Simulation summary

According to rMS-RPBEl, a neutral Si antisite on the Nb site (site 1 of 3) in trigonal CNb₁₀Si₆ (P3̄1m) (34-atom cell) has a DOS near EF (about ±0.4 eV) of 0.448 states/eV per atom.
According to DSH, Pb substituting for Ga (site 2 of 3) in ScIn2Ga3N6 (P3m1) (16.7% Pb) has a computed HOMO-LUMO gap of 0.000 eV.
According to LDA, GaB2 (P6/mmm) has a DOS near EF (about ±0.4 eV) of 0.175 states/eV per atom.
At the SCAN+rVV10 level, a neutral Zr vacancy (4-fold site) in Zr3PbO8 (I-42m) (24-atom cell, from the pure elements) (remark: doubtful: it includes the strain energy of another functional's geometry) shows a formation enthalpy of 16.8 eV.